Calculated properties

H-terminated Si(100)-(2×1) (one H per dimer atom), band of the Si-H stretch of SiH bonded to three Si (one mode per cell) at the reacting site before the step Si-H* + Hf(NEtMe)4 → Si-NEtMe* + HfH(NEtMe)3, lateral cell size 1.2 nm² by r2SCAN+rVV10 → d_avg of the bonds involved in the stretching mode 1.493 Å, longitudinal Cartesian force constant between the bonded atoms 16.1 eV/Å²
SiO₂(101) (α-cristobalite, 4.9 single silanols/nm²), band of the Si-O stretch of OH bonded to Si (mixed with the motion of the slab's own bonds; one mode per cell) at the reacting site after the step O-H* + Ru(EtCp)(dmpd) → O-Ru(EtCp)* + Hdmpd (dmpd = 2,4-dimethylpentadienyl), lateral cell size 1.6 nm² by rev-vdW-DF2 (remark: the product may have lower forms) → d_avg of the bonds involved in the stretching mode 1.642 Å
β-Si3N4(0001) with 6.0 NH2 and 6.0 NH per nm², band of the antisymmetric N-H stretch of hydrogen-bonded NH2 bonded to Si (one mode per cell) at the reacting site before the step N-MoCl4* + NH3 → N-MoCl3(NH2)* + HCl (earlier: MoCl5 binds at N-H and loses Cl as HCl; one surface proton had also moved), 1.5 nm² cell by rev-vdW-DF2 → d_avg of the bonds involved in the stretching mode 1.023 Å